ordered MnTa$_{0.5}$Nb$_{0.5}$O$_{4}$ in P2, #3 by DFT (r2SCAN) -> reflectance R at λ = 589 nm 20.43 %, 589 nm refractive index 2.627, k (589 nm) 0.227, 193 nm refractive index 1.858, k (193 nm) 1.387
tetragonal strontium stannate in I4/mcm, #140, at 3 GPa by HSE06+BSE -> reflectance R at λ = 589 nm 11.41 %, 589 nm refractive index 2.020
Ni3AlSi2 in P4/mmm, at 2.5 GPa by DFT-PBEsol -> reflectance R at λ = 589 nm 56.19 %, 589 nm refractive index 2.701, k (589 nm) 3.312, 193 nm refractive index 2.227, k (193 nm) 3.272
WCoCu in I4mm, #107 by DFT-PBEsol -> reflectance R at λ = 589 nm 55.20 %, 589 nm refractive index 4.457, 193 nm refractive index 1.393
Hf$_{3}$TaSe$_{8}$ in R-3m, #166 by DFT (r2SCAN) -> reflectance R at λ = 589 nm 39.25 %, 589 nm refractive index 3.188, k (589 nm) 1.858, 193 nm refractive index 2.213, k (193 nm) 1.993
CrAs (chromium arsenide) in I4$_{1}$md, #109, on the lattice of VAs by DFT (r2SCAN) -> reflectance R at λ = 589 nm 47.63 %, 193 nm refractive index 1.706, k (193 nm) 2.658
Hf$_{2}$ZrN$_{2}$ in R3m, #160, at 2.5 GPa by DFT (r2SCAN) -> reflectance R at λ = 589 nm 49.22 %, 589 nm refractive index 2.767, k (589 nm) 2.758, 193 nm refractive index 2.416, k (193 nm) 1.719
PbTiS$_{3}$ in Pm-3m, #221 by DFT (r2SCAN) -> reflectance R at λ = 589 nm 53.04 %, 589 nm refractive index 3.445, k (589 nm) 3.096, 193 nm refractive index 0.889, k (193 nm) 1.846